amorphous InGaZnO4 of low density (5.53 g/cm³), O atom (neighbours Zn at 1.95 Å (which has 4 O), In at 2.08 Å (5 O), In at 2.08 Å (5 O); 3.44 Å from the defect) at an O vacancy holding one H (charge 0; as H on metal; the missing O was bonded to 3 In and 1 Ga; nearest metals In at 1.9 Å, Zn at 2.1 Å, In at 2.3 Å, Ga at 3.0 Å and Ga at 3.5 Å)
functional: r2SCAN meta-GGA
remark: a learned potential made the glass; this form is never the stable one in HSE06
Ns↑ − Ns↓ in the atom's PAW sphere: 0.006 electrons
α minus β p-electron population in the atom's PAW sphere: 0.052 electrons

W (Im-3m), He trapped at a vacancy, helium with 14 W in its first coordination shell
functional: r²SCAN+rVV10 on rescaled r²SCAN geometries
remark: not checked against measurements
binding energy of interstitial helium to the vacancy excluding ZPE (positive for attraction): 4.86 eV
trapping energy of interstitial helium at the vacancy (positive if trapping is favourable, including r2SCAN zero-point energy): 4.86 eV

gaseous HfF3Cl, name: chlorotrifluorohafnium
functional: PBE0-D3(BJ)//ωB97X-D3(BJ)
remark: not checked against measurements
IE_v: 12.55 eV
AIE: 12.02 eV
electron affinity (adiabatic): 0.63 eV
VDE of the anion: 2.30 eV

bare Mo(110), reaction [C2H5O]* + Ru(EtCp)2 → EtCp* + [C2H5O]Ru(EtCp) (Ru(EtCp)2 = bis(ethylcyclopentadienyl)ruthenium) at a full inhibitor layer of ethanol (bound by EtOH → C2H5O* + ½ H2; 5.9 per nm²), 1.54 nm² cell, gas at 10 Pa
functional: transition-state theory on r²SCAN+rVV10
remark: not checked against measurements; a structure isn't fully relaxed; an inhibitor lifts off the surface, over an unknown barrier; from a constrained structure, not a true saddle; with estimated vibrations
log10 of the attempt frequency for reaction from the adsorbed state in s⁻¹ at 250 °C: 12.9
log10 of the forward rate constant from the adsorbed state (s⁻¹) at 250 °C: -37.7

CH4/β-Si3N4(0001) with 6.0 NH2 and 6.0 NH per nm², not dissociated, surface concentration 0.67E14 cm-2
functional: HSE06-D3//r²SCAN+rVV10
remark: not checked against measurements
ΔE_ads (negative means binding): -0.16 eV

AlCuY (P-62m), structure optimized with r2SCAN
functional: r²SCAN+SOC
a-axis ρ₀λ figure of merit in the constant-mean-free-path approximation: 16.8 ×10⁻¹⁶ Ω m²
ρλ along the c axis at constant λ: 11.6 ×10⁻¹⁶ Ω m²
resistivity times electron mean free path (same λ for all states, from the directional mean of the conductivity): 14.6 ×10⁻¹⁶ Ω m²

rutile-type TiO2 with 2 substitutional Al on the Ti sublattice and 1 vacancy on the O sublattice per 8-formula-unit cell, most stable configuration found, (110)-oriented film pseudomorphic on SnO2, P1 symmetry
functional: GGA-PBEsol
remark: not checked against measurements
ΔE_strain relative to the unstrained structure: 275.1 meV per formula unit
average in-plane stress (tensile positive): 13.3 GPa
strain applied to the film plane via the basal-plane lattice parameter (tension positive): 4.86 %
in-plane strain εc imposed through lattice constant c (tensile > 0): 8.95 %

V_O defect in the Pt(111)–m-HfO2(010)–Pt(111) sandwich, 2.1 Å from the terminating plane of the electrode at interface 1, local bonding 2 Hf + 1 Pt, density per area 9.4×10¹³ cm⁻²
functional: r2SCAN meta-GGA
remark: one site in one model; only its sign was checked against measurements
shift in electron barrier height (positive if the EWF increases): -0.23 eV

TaCl5* → TaCl4* + Cl* on the N-terminated ε-TaN(10-11) surface
functional: r²SCAN+rVV10//rev-vdW-DF2
remark: this method puts whole depositions too far uphill
reaction energy at infinite separation of the adsorbed species: -1.93 eV

gas-phase dissociative ionization e⁻ + AlEt3 → AlEt2 + C2H5⁺ + 2 e⁻
functional: B2GP-PLYP-D3(BJ)//ωB97X-D3(BJ)
remark: not checked against measurements
0 K thermochemical threshold energy: 11.28 eV

6-atom Co cluster on the Co(0001) surface, putative global minimum, unreacted with the surface
functional: RPBE
remark: the same calculation in r2SCAN+rVV10 missed its lab check; a larger cell may hold a lower, longer shape
energy per atom to break the cluster up completely into isolated adatoms on the surface: 0.43 eV
energy cost of splitting off one atom as an isolated adatom: 0.72 eV
energy per atom relative to the bulk metal: 0.56 eV
cohesive energy per atom of the adsorbed cluster, including its bonding to the surface, vs. free atoms (positive = bound): 3.79 eV
reaction energy for dissociation into adsorbed fragments of 4 and 2 atoms: 1.22 eV
reaction energy for dissociation into adsorbed fragments of 3 and 3 atoms: 1.18 eV

the aqueous equilibrium [Ni(H2O)6]²⁺ + C4H4O5²⁻ ⇌ [Ni(C4H4O5)(H2O)5] + H2O, ligand, in any protonation state: L-malate
functional: PBE0-D3(BJ)/SMD//B3LYP-D4 with 12 explicit outer waters
remark: the same calculation in ωB97M-V/SMD missed its lab check; the method's mean absolute error on like measurements is 2.2 log units
log₁₀ K_bind (25 °C): 7.7